DFT results

Task: estimate the r²SCAN result for olshanskyite (Ca2[B3O3(OH)6](OH)·3H2O).
Answer: ∂Eg/∂p 136 meV/GPa, calculated dE_g/d ln V -7.10 eV, calculated logarithmic volume derivative of the minimum direct bandgap -7.36 eV and bulk modulus B 52.1 GPa

Q: What does r²SCAN give for AlNi4Zn3 [P4/mmm]?
A: The average volume per atom is 11.6 A^3/atom.

Task: estimate the r2SCAN+U result for CaMnO6SrTi [P2_1].
Answer: hole effective mass mh* at 8° from [100] 2.8 m_0, hole effective mass along the b axis 2.8 m_0 and hole effective mass at 8° from the c* axis 3.0 m_0

Task: estimate the r²SCAN result for Ce2VO2Se2 [C2/m].
Answer: formation energy -2.68 eV atom⁻¹

Q: What does r²SCAN give for AlCaMgPt2 [I-4m2]?
A: The R(450 nm) is 47 %, the R(550 nm) is 59 %, the R(633 nm) is 59 % and the R(650 nm) is 62 %.

Task: estimate the r2SCAN+rVV10 result for CuSrTe3Y [Cmcm].
Answer: ⟨q_Bader⟩(Sr) 1.50 e, ⟨q_Bader⟩(Y) 1.85 e, ⟨q_Bader⟩(Cu) 0.14 e and ⟨q_Bader⟩(Te) -1.16 e

Q: What does r²SCAN give for CoGeLa [P4/nmm]?
A: The magnetic moment is 0.00 Bohr magnetons per atom.

Task: estimate the r²SCAN result for Sc3InSn2 [C2/c].
Answer: ⟨q_Bader⟩(Sc) 1.35 e, ⟨q_Bader⟩(In) -1.19 e and ⟨q_Bader⟩(Sn) -1.43 e

Q: What does r²SCAN give for Cs2O12Pu3Sc [R-3m]?
A: The magnetic moment is 0.17 Bohr magnetons per atom.

Task: estimate the r2SCAN+U result for Mn2O24P6SnTi3 [R3].
Answer: per-atom electron population of the occupied Mn(3d) states 5.1, DOS-weighted average of E − E_VBM over occupied Mn 3d states -4.17 eV, per-atom electron population of the occupied Ti(3d) states 2.0, DOS-weighted average of E − E_VBM over occupied Ti 3d states -4.62 eV, per-atom electron population of the occupied Sn(5s) states 0.6 and DOS-weighted average of E − E_VBM over occupied Sn 5s states -11.11 eV

Task: estimate the r2SCAN+U+rVV10 result for F3InMn [P-1].
Answer: ⟨μ_spin(Mn)⟩ including induced moments 5 μB

Q: What does r2SCAN+rVV10 shifted to the HSE06 gap give for K3S8SnY3 [R-3m]?
A: The calculated absorption onset energy minus bandgap is 0.16 eV, the E_onset (direct absorption, α = 10/μm) is 3.41 eV, the direct contribution to the absorption coefficient at 589 nm is 1.5 per μm and the ideal solar cell efficiency η (thickness L = 0.5 μm, direct absorption) is 21.9 %.